1. a-SiCN:H (39 at.% H, Si$_{36}$N$_{22}$C$_{28}$H$_{54}$), reaction Si-C + CH3OH → Si-OCH3 + H-C of one molecule with one Si-C bond, at one 1.89 Å bond picked for a low product, with the attacked Si bonded to 1 H, 1 N and 2 C, and the leaving C to 1 H and 3 Si at angles of 90°, 110° and 146° to the bond, with the molecule beside it, before it reacts: r2SCAN+rVV10 (remark: the glass is a bond-switching model) distance from the attacked Si to the leaving C 1.88 Å, distance from the attacked Si to the molecule's O 4.41 Å, distance from the molecule's O to the transferred H 0.97 Å, distance from the leaving C to the transferred H 4.05 Å